formula & system & theory & remark & result \\
\hline
Ca-doped m-ZrO2 (P21/c), 6.25 cat% Ca, with 3.12% compensating O vacancies & film constrained in plane to the (111) net of the polar phase, biaxially strained by +2%, own lowest-energy orientation, alloy modeled by one Zr30Ca2O62 SQS & r2SCAN+rVV10 & - & average Bader charge of Ca 1.57 e; average Bader charge of Zr 2.67 e; average Bader charge of O -1.34 e \\
monoclinic (P21/c) HfO2 with Ca on 3.12% of the cation sites and compensating vacancies on 1.56% of the O sites & clamped to the polar phase's (111) plane at 0% biaxial strain, in its own lowest orientation, one quasi-random Hf31CaO63 cell & r2SCAN+rVV10 & the monoclinic phase is strongly distorted & average Bader charge of Ca 1.58 e; average Bader charge of Hf 2.73 e; average Bader charge of O -1.37 e \\
polar Pca2₁ phase of Hf0.5Zr0.5O2 with 6.25 cat.% Ca and compensating vacancies on 3.12% of O sites & (111) film, in-plane biaxial strain +2%, a single quasi-random Hf15Zr15Ca2O62 configuration & r2SCAN+rVV10 & - & average Bader charge of Ca 1.59 e; average Bader charge of Hf 2.73 e; average Bader charge of Zr 2.68 e; average Bader charge of O -1.36 e \\
polar Pca2₁ phase of Hf0.5Zr0.5O2 with 3.12 cat.% Ca and compensating vacancies on 1.56% of O sites & film constrained in plane to the (111) net of the polar phase, biaxially strained by 0%, own lowest-energy orientation, alloy modeled by one Zr16Hf15CaO63 SQS & r2SCAN+rVV10 & - & average Bader charge of Ca 1.58 e; average Bader charge of Hf 2.73 e; average Bader charge of Zr 2.69 e; average Bader charge of O -1.36 e \\